Calculated properties

AlH on the Al/Ru-terminated (110) surface of RuAl by RPBE//rev-vdW-DF2 (remark: the same calculation in rev-vdW-DF2 missed its lab check) → ΔEf vs. Al(s) and H₂(g) -0.95 eV
CH2 adsorbed on Rh(111) precovered with 1.3 hfac per nm², 1.57 nm² cell, hfac: hexafluoroacetylacetonate by rev-vdW-DF2 (remark: this method missed its lab check on clean surfaces) → ΔE_form (ref. CH₄(g) and H₂(g)) 0.65 eV
CH2CH2I adsorbed on Ir(111) precovered with 2.9 PF3 per nm², 1.03 nm² cell by r2SCAN+rVV10//rev-vdW-DF2 (remark: the same calculation in rev-vdW-DF2 missed its lab check on clean surfaces) → formation energy E_f with respect to gaseous CH₄, HI and H₂ 0.48 eV, change in adsorption energy relative to the clean surface (positive = weaker binding) 0.14 eV
adsorbed SiH₂I on NiSi(111) (mixed Ni/Si termination, CO precoverage 8.6 nm⁻²), 1.16 nm² surface supercell by RPBE//rev-vdW-DF2 (remark: the same calculation in rev-vdW-DF2 missed its lab check on clean surfaces; the surface itself rearranges; the layer rearranges into a higher form than its reference, and a lower one may exist) → formation energy E_f with respect to gaseous SiH₄, HI and H₂ -0.11 eV, change in adsorption energy relative to the clean surface (positive = weaker binding) 1.05 eV
O vacancy near the interface of HfO2/SiO2 on Si(001) (model 2), 0.3 Å into the amorphous HfO2 from interface 3, the second interface of SiO2 with HfO2, at a site bonded to 3 Hf, Fermi level at the VBM of Si, against O2 molecules by r2SCAN (remark: one site in one model; not checked against measurements) → defect formation energy in charge state +1 6.45 eV, defect formation energy in charge state 0 6.92 eV
interstitial carbon near the 4H-SiC(11-20)/SiO₂ interface, 0.7 Å into the 4H-SiC from interface 2, bonded to 1 C + 3 Si at charge +2, bonded to 1 C + 3 Si at charge -2, Fermi level at the VBM of 4H-SiC, against graphite by r2SCAN (remark: one site in one model; its depth differs with its charge; not checked against measurements) → defect formation energy in charge state +1 0.58 eV
adsorbed H atom on the (0001) surface of Ru precovered with 1.9 CF3C(O)CHC(O)CF3 per nm², 1.59 nm² cell, hfac: hexafluoroacetylacetonate by RPBE//rev-vdW-DF2 (remark: the same calculation in rev-vdW-DF2 missed its lab check on clean surfaces) → formation energy referenced to gas-phase H₂ -0.58 eV